First-principles data

the third transition state in the aqueous cleavage of the Si-Ge bond of Si(OSiH3)(GeH3)2-GeH3 (a cluster model of SiGe under its native oxide) by OH⁻ (3 further explicit waters, etchant at 1 mol/L, associative path; at this point: H transfer) was studied in B3LYP-D4/C-PCM, where its length of the Si–Ge bond to the leaving group equals 4.049 Å and its unsigned wavenumber of the imaginary mode equals 1346 cm-1.
YSi$_{2}$ (P6/mmm) (relaxed using the r2SCAN functional) was studied in LAK (remark: the lattice has imaginary phonons at 295 K in one or more functionals), where its ballistic conductance per unit area across the (0001) plane equals 0.674 ×10¹⁵ S/m², its ballistic conductance per unit area across the (10$\bar{1}$0) plane equals 1.02 ×10¹⁵ S/m², its ballistic conductance per unit area across the (11$\bar{2}$0) plane equals 1.04 ×10¹⁵ S/m² and its ballistic conductance per unit area across the (10$\bar{1}$1) plane equals 0.896 ×10¹⁵ S/m².
Within transition-state theory on HSE06-D3(BJ)//r2SCAN+rVV10 with a ωB97M-V cluster correction, the etch step Cl2(g) → Cl (on the site's neighbour Si) + Cl (on the site's own Si), with the surface's Si-Si parted (the first reaction of Cl2 near the Si-O back bond of (*O)(*Si)(*SiCl)SiCl; O inserted in one of its back bonds) on Si(100)-(2×1), with one Cl on each dimer atom (1.18 nm² cell) (remark: r2SCAN+rVV10 missed its lab check on barriers; another bond may react more easily) is found to have a log10(r/s⁻¹) for barrier crossing per vacant site from the gas at 1 Torr and 25 °C of -12.1, a log10(r/s⁻¹) for barrier crossing per vacant site from the gas at 1 Torr and 250 °C of -5.8, a log10(r/s⁻¹) for barrier crossing per vacant site from the gas at 1 Torr and 600 °C of -2.4, a log₁₀[k(25 °C)/s⁻¹] for reaction from the adsorbed complex of -5.0 and a log₁₀[k(250 °C)/s⁻¹] for reaction from the adsorbed complex of 2.2.
The reaction MeSO3H → O3SMe* + H* (by O-H scission, opening one of the surface's Si-O bonds; MeSO3H = methanesulfonic acid) on a-SiO$_{2}$ with an OH site density of 4.1 sites/nm² (1.45 nm² supercell) was studied in r2SCAN+rVV10 (remark: not checked against measurements; one patch of a glass that a learned potential made; the slab has a lower form), where its final-state energy with products adsorbed, relative to reactants at infinite separation equals -1.16 eV.
A Zn atom (neighbours O at 1.97, 1.98, 2.13 and 2.27 Å; nearest metal In at 3.04 Å; 2.03 Å from the defect) at an O vacancy (charge +1; the missing O was bonded to 3 In and 1 Zn; nearest metals Zn at 2.0 Å, In at 2.1 Å, In at 2.5 Å, In at 3.0 Å and Zn at 3.6 Å) in non-crystalline In–Ga–Zn oxide with [In]:[Ga]:[Zn] = 4:2:3 was studied in LAK on r2SCAN geometries (remark: not checked against measurements; a learned potential made the glass; it may ionize in a larger cell; the isotropic part lacks core polarization; this form is never the stable one in HSE06), where its isotropic HFCC of ⁶⁷Zn equals 108 MHz, its ⁶⁷Zn HFC tensor principal value of least magnitude equals 104 MHz, its principal value of A(⁶⁷Zn) with the second-largest magnitude equals 105 MHz and its zinc-67 principal hyperfine parameter A of largest magnitude equals 114 MHz.
Within a mean-field microkinetic model on rev-vdW-DF2 (worse than guessing on published processes), Ru growth on Ru(0001) by thermal ALD with (trimethylenemethane)Ru(CO)$_{3}$, O$_{2}$ and CH$_{3}$OH pulsed in that order (doses: 10 Pa for 2 s then 100 Pa for 10 s then 100 Pa for 10 s, with 5 s purges, tmm: trimethylenemethane) (remark: this model missed its lab check; the model has no sink for the precursor's carbon, so any that stays limits growth; the precursor may go on decomposing, so the real window may end far lower; the film may be impure) is found to have an onset temperature of the ALD window in a scan from 50 to 400 °C of 75 °C.
Li incorporated on the Al sublattice in CuAu-ordered GaAlAs$_{2}$ (alloy with an ordered atomic arrangement) was studied in DFT-r2SCAN, where its shortest Li–As separation, defect charge 0 equals 2.39 Å, its magnitude of the Li displacement from its lattice site for defect charge 0 equals 0.02 Å, its shortest Li–As separation, defect charge -1 equals 2.42 Å, its magnitude of the Li displacement from its lattice site for defect charge -1 equals 0.00 Å, its shortest Li–As separation, defect charge -2 equals 2.41 Å and its magnitude of the Li displacement from its lattice site for defect charge -2 equals 0.02 Å.
Within rev-vdW-DF2, the reaction CCHCHCCHC* → CCHCHC* + CHC* on Rh(111) (remark: this method missed its lab check) is found to have an E$_{TS}$ − E$_{IS}$, with the adsorbed reactant as initial state of 1.46 eV.
an isolated neutral C–W atom pair (lowest state found, E(AB) − E(A) − E(B)) was studied in scalar-relativistic ωB97M-V (remark: not checked against measurements; lacks spin-orbit coupling, which matters here), where its pair potential V(r) at r = 1.4 Å equals -1.743 eV and its pair potential V(r) at r = 1.5 Å equals -3.848 eV.
Within RPBE//r2SCAN+rVV10, the reaction SiH3CH3(g) → SiH2CH3* + H* (dissociative adsorption) at neighbouring atoms of two dimers in one row (bare Ge and bare Ge) on unpassivated, adsorbate-free Si(001) surface, 2×1 (2.36 nm² surface cell) (remark: not checked against measurements) is found to have a ΔE$_{ads}$ before reaction (negative if bound) of 0.06 eV.
Within scalar-relativistic ωB97M-V, an isolated neutral Tc–Bi atom pair (lowest state found, E(AB) − E(A) − E(B)) (remark: not checked against measurements) is found to have a pair potential V(r) at r = 0.9 Å of 480.2 eV, a pair potential V(r) at r = 1 Å of 307.2 eV and a pair potential V(r) at r = 1.1 Å of 201.5 eV.
An ordered monolayer of the thiol C4H10S (R-SH → RS* + ½ H2, R = butyl) on clean Cu(100) (surface density 5.26 molecules per nm², 2 in each cell) was studied in r2SCAN+rVV10 on rev-vdW-DF2 geometries (remark: not checked against measurements; without the metal adatoms that real thiolates bind), where its ΔE$_{rxn}$ per molecule (vs uncoated surface + gas, negative if favourable) equals -1.93 eV.